compound  symmetry  system  theory  lowest zone-center optical phonon frequency (negative if imaginary) [cm⁻¹]
BaAl2TiO6 (barium aluminum titanium oxide)  P4/mmm  -  MACE-MPA-0 (machine-learned potential)  -313.0
wurtzite Si0.5Ge0.5  -  (0001) in-plane biaxial strain of -0.8%  PBEsol  69.33